Simulation summary

monoclinic Ag8In2Sn(51-1) surface (No. 12), slab: large
functional: the study of adsorption in BEEF-vdW (on RPBE's structures)
BEEF-vdW ensemble spread in ΔE_ads(H2O): 0.11 eV
BEEF-vdW ensemble spread in ΔE_ads(NH3): 0.15 eV
BEEF-vdW ensemble uncertainty in the adsorption energy difference between H2O and NH3: 0.10 eV

Ag7Al (P4/mmm), (201) surface, slab: large
functional: the study of adsorption in BEEF-vdW (on RPBE's structures)
BEEF-vdW ensemble spread in ΔE_ads(H2O): 0.25 eV
BEEF-vdW ensemble spread in ΔE_ads(NH3): 0.26 eV
BEEF-vdW ensemble uncertainty in the adsorption energy difference between H2O and NH3: 0.03 eV